Relaxed structures from a DFT study of Zr on Ga's site in Ga7AlAs8 (F-43m)

They can include metastable forms and reference structures, such as a clean host or a free molecule. Learned potentials proposed many of the starting structures, and made any amorphous part.

A periodic cell (Al4As32Ga27Zr, charge -1, net moment 2 μB), relaxed in HSE06 with forces of up to 0.11 eV/Å left:
64
Lattice="0 11.3396 0 -11.3396 0 0 0 0 11.3396" pbc="T T T"
Al -5.675 0.003 0.002
Ga -5.662 5.665 0.004
As -9.804 4.367 1.299
As -7.088 1.419 1.415
As -1.484 1.355 1.363
As -4.247 4.252 1.419
As -7.065 7.109 1.409
As -1.414 7.08 1.417
As -9.921 9.926 1.418
As -4.268 9.905 1.398
Ga -5.669 2.835 2.833
Zr -11.295 2.855 2.807
Ga -8.474 5.705 2.823
Ga -11.336 8.502 2.833
Ga -5.659 8.505 2.829
Ga -2.863 11.317 2.81
Ga -2.853 5.684 2.857
Ga -8.484 11.318 2.852
As -7.062 9.901 4.248
As -1.411 9.933 4.245
As -9.849 1.337 4.331
As -4.249 1.418 4.251
As -7.088 4.254 4.25
As -1.482 4.303 4.31
As -9.927 7.081 4.258
As -4.272 7.102 4.256
Ga -5.665 0.002 5.665
Ga -8.484 2.816 5.689
Ga -2.862 2.858 5.691
Al -5.674 5.664 5.666
Ga -0.029 5.677 5.688
Ga -8.51 8.506 5.663
Ga -2.829 8.513 5.658
Al -11.325 11.318 5.69
As -7.062 1.419 7.105
As -1.411 1.424 7.076
As -9.921 4.253 7.079
As -4.268 4.267 7.104
As -7.085 7.087 7.079
As -1.416 7.112 7.099
As -9.923 9.909 7.1
As -4.248 9.924 7.082
Ga -8.51 0.006 8.503
Ga -2.829 0.008 8.494
Ga -11.335 2.837 8.503
Ga -5.66 2.836 8.504
Ga -8.508 5.671 8.497
Ga -2.824 5.669 8.507
Ga -11.335 8.504 8.504
Ga -5.67 8.507 8.501
As -9.929 1.411 9.926
As -4.269 1.411 9.906
As -1.415 4.249 9.928
As -7.064 4.261 9.899
As -9.923 7.099 9.91
As -4.25 7.086 9.92
As -7.086 9.929 9.92
As -1.416 9.909 9.897
Ga -8.472 2.844 11.301
Ga -2.855 2.811 11.326
Al -11.327 5.691 11.316
Ga -8.508 8.511 11.337
Ga -2.825 8.5 11.337
Ga -0.028 11.319 11.332

A periodic cell (Al4As32Ga27Zr, net moment 1 μB), relaxed in HSE06:
64
Lattice="0 11.3396 0 -11.3396 0 0 0 0 11.3396" pbc="T T T"
Ga -2.827 8.502 0
As -1.504 1.324 1.327
As -7.072 1.419 1.407
As -9.835 4.317 1.351
As -4.25 4.256 1.41
As -7.07 7.105 1.403
As -1.411 7.084 1.414
As -9.916 9.925 1.417
As -4.275 9.899 1.402
Ga -5.664 2.838 2.828
Zr -0.034 2.826 2.843
Ga -8.46 5.699 2.827
Ga -2.869 5.708 2.836
Ga -11.337 8.507 2.828
Ga -5.668 8.501 2.832
Ga -8.462 11.318 2.831
Ga -2.878 11.297 2.824
As -7.071 4.26 4.249
As -9.915 7.09 4.244
As -1.412 9.928 4.244
As -9.828 1.355 4.313
As -4.255 1.417 4.25
As -1.506 4.342 4.344
As -4.275 7.104 4.26
As -7.064 9.908 4.252
Ga -8.46 2.836 5.689
Ga -2.879 2.844 5.71
Ga -11.325 5.702 5.694
Al -5.675 5.673 5.676
Ga -8.503 8.509 5.666
Ga -2.83 8.512 5.659
Al -11.334 11.325 5.682
Ga -5.66 11.337 5.669
As -7.062 1.414 7.099
As -1.414 1.425 7.079
As -9.916 4.25 7.081
As -4.275 4.265 7.109
As -7.087 7.094 7.085
As -1.417 7.103 7.094
As -9.92 9.916 7.091
As -4.244 9.923 7.085
Ga -8.503 0.002 8.498
Ga -2.83 0.009 8.495
Ga -11.336 2.838 8.499
Ga -5.669 2.836 8.507
Ga -8.505 5.676 8.498
Ga -2.827 5.669 8.505
Ga -11.331 8.505 8.502
Ga -5.665 8.508 8.499
As -9.915 1.423 9.918
As -4.275 1.408 9.903
As -7.07 4.266 9.903
As -1.411 4.253 9.921
As -9.923 7.092 9.916
As -4.246 7.09 9.917
As -7.087 9.922 9.913
As -1.418 9.912 9.905
Ga -8.462 2.841 11.307
Ga -2.867 2.83 11.298
Al -11.331 5.681 11.325
Ga -5.662 5.674 11.334
Ga -8.505 8.509 11.331
Ga -11.325 11.312 11.305
Al -5.675 11.332 11.334

A periodic cell (Al4As32Ga27Zr, charge +1), relaxed in DD-RSH-CAM:
64
Lattice="0 11.3396 0 -11.3396 0 0 0 0 11.3396" pbc="T T T"
As -1.493 1.345 1.296
As -7.068 1.423 1.403
As -9.908 4.268 1.4
As -4.255 4.259 1.409
As -7.083 7.091 1.404
As -1.405 7.099 1.402
As -9.914 9.915 1.409
As -4.27 9.909 1.403
Ga -5.663 2.839 2.829
Ga -8.48 5.696 2.844
Ga -2.876 5.73 2.798
Ga -11.337 8.511 2.83
Ga -5.671 8.496 2.832
Ga -8.45 11.3 2.796
Ga -2.869 11.304 2.835
Zr -0.059 2.763 2.903
As -4.247 1.424 4.244
As -7.069 4.265 4.245
As -9.913 7.103 4.246
As -1.403 9.934 4.247
As -9.809 1.328 4.34
As -1.491 4.371 4.322
As -4.269 7.097 4.267
As -7.067 9.912 4.255
Ga -5.656 0.003 5.665
Ga -2.869 2.833 5.703
Ga -8.45 2.871 5.708
Ga -11.304 5.723 5.709
Al -5.671 5.672 5.675
Ga -8.496 8.508 5.671
Ga -2.831 8.518 5.66
Al -11.337 11.3 5.708
As -7.067 1.412 7.095
As -1.403 1.421 7.073
As -9.915 4.259 7.093
As -4.269 4.265 7.098
As -7.077 7.089 7.081
As -1.421 7.108 7.093
As -9.916 9.905 7.103
As -4.246 9.926 7.082
Ga -2.831 0.008 8.489
Ga -11.337 2.838 8.497
Ga -5.671 2.836 8.512
Ga -8.499 5.684 8.505
Ga -2.833 5.678 8.5
Ga -11.331 8.492 8.515
Ga -5.664 8.51 8.498
Ga -8.496 11.336 8.499
As -9.913 1.422 9.905
As -4.27 1.401 9.91
As -7.083 4.264 9.916
As -1.405 4.266 9.909
As -9.926 7.074 9.933
As -4.25 7.092 9.916
As -7.077 9.926 9.918
As -1.421 9.914 9.899
Ga -8.48 2.825 11.311
Ga -2.877 2.87 11.278
Ga -5.667 5.677 11.33
Al -0.01 5.676 11.331
Ga -8.499 8.503 11.323
Ga -2.833 8.508 11.329
Ga -11.304 11.298 11.285
Al -5.672 11.333 11.335

A periodic cell (Al4As32Ga27Zr, charge -1, net moment 2 μB), relaxed in DD-RSH-CAM with forces of up to 0.20 eV/Å left:
64
Lattice="0 11.3396 0 -11.3396 0 0 0 0 11.3396" pbc="T T T"
Al -5.676 0.003 0.003
Ga -5.662 5.665 0.004
As -9.814 4.363 1.303
As -7.086 1.417 1.413
As -1.475 1.362 1.371
As -4.246 4.251 1.419
As -7.067 7.107 1.409
As -1.411 7.079 1.416
As -9.922 9.927 1.418
As -4.268 9.91 1.396
Ga -5.668 2.835 2.833
Zr -11.291 2.859 2.804
Ga -8.477 5.703 2.825
Ga -11.334 8.502 2.833
Ga -5.659 8.505 2.829
Ga -2.861 11.32 2.812
Ga -2.85 5.68 2.856
Ga -8.488 11.321 2.851
As -7.064 9.903 4.246
As -1.407 9.936 4.246
As -9.864 1.342 4.326
As -4.25 1.419 4.251
As -7.086 4.255 4.252
As -1.473 4.295 4.303
As -9.928 7.08 4.258
As -4.272 7.097 4.258
Ga -5.666 0.002 5.665
Ga -8.488 2.817 5.686
Ga -2.859 2.856 5.688
Al -5.674 5.663 5.665
Ga -0.027 5.674 5.686
Ga -8.511 8.505 5.662
Ga -2.828 8.512 5.658
Al -11.326 11.318 5.69
As -7.064 1.421 7.104
As -1.407 1.422 7.074
As -9.921 4.252 7.078
As -4.268 4.269 7.1
As -7.083 7.085 7.076
As -1.414 7.11 7.098
As -9.924 9.912 7.097
As -4.248 9.924 7.082
Ga -8.511 0.007 8.503
Ga -2.828 0.009 8.494
Ga -11.334 2.837 8.504
Ga -5.659 2.837 8.504
Ga -8.509 5.67 8.497
Ga -2.824 5.669 8.507
Ga -11.334 8.505 8.504
Ga -5.669 8.506 8.501
As -9.93 1.411 9.927
As -4.27 1.409 9.911
As -7.066 4.26 9.9
As -1.412 4.251 9.929
As -9.927 7.095 9.914
As -4.25 7.086 9.92
As -7.084 9.931 9.921
As -1.415 9.911 9.899
Ga -8.476 2.842 11.303
Ga -2.851 2.813 11.329
Al -11.33 5.689 11.318
Ga -8.509 8.511 11.338
Ga -2.825 8.5 11.337
Ga -0.026 11.321 11.334

A periodic cell (Al4As32Ga27Zr, net moment 1 μB), relaxed in DD-RSH-CAM:
64
Lattice="0 11.3396 0 -11.3396 0 0 0 0 11.3396" pbc="T T T"
Ga -2.827 8.502 0.001
As -1.504 1.324 1.327
As -9.842 4.321 1.347
As -7.067 1.412 1.402
As -4.25 4.256 1.41
As -7.069 7.105 1.403
As -1.406 7.078 1.409
As -9.916 9.926 1.417
As -4.282 9.904 1.398
Ga -5.665 2.838 2.828
Zr -0.035 2.825 2.844
Ga -8.46 5.698 2.827
Ga -2.871 5.708 2.837
Ga -11.338 8.507 2.828
Ga -5.668 8.5 2.833
Ga -8.462 11.318 2.832
Ga -2.877 11.296 2.824
As -4.253 1.419 4.249
As -9.914 7.091 4.243
As -9.831 1.352 4.317
As -7.066 4.264 4.255
As -1.506 4.342 4.344
As -4.279 7.1 4.264
As -7.064 9.909 4.252
As -1.407 9.933 4.25
Ga -8.46 2.835 5.69
Ga -2.879 2.845 5.71
Ga -11.325 5.702 5.694
Al -5.674 5.673 5.676
Ga -8.502 8.509 5.667
Ga -2.831 8.511 5.659
Al -11.333 11.326 5.682
Ga -5.66 11.338 5.668
As -7.062 1.414 7.099
As -1.409 1.419 7.074
As -9.916 4.251 7.08
As -4.282 4.27 7.105
As -7.082 7.088 7.081
As -1.417 7.103 7.093
As -9.926 9.921 7.086
As -4.244 9.924 7.084
Ga -8.503 0.001 8.498
Ga -2.831 0.008 8.496
Ga -11.337 2.839 8.499
Ga -5.669 2.835 8.508
Ga -8.506 5.676 8.499
Ga -2.827 5.668 8.505
Ga -11.332 8.504 8.503
Ga -5.666 8.508 8.499
As -9.914 1.425 9.917
As -4.278 1.404 9.906
As -7.069 4.266 9.903
As -1.406 4.257 9.927
As -9.926 7.089 9.919
As -4.245 7.091 9.916
As -7.082 9.927 9.919
As -1.417 9.913 9.904
Ga -8.462 2.842 11.309
Ga -2.868 2.829 11.299
Al -11.331 5.682 11.324
Ga -5.661 5.674 11.334
Ga -8.505 8.508 11.331
Ga -11.325 11.312 11.305
Al -5.674 11.332 11.333
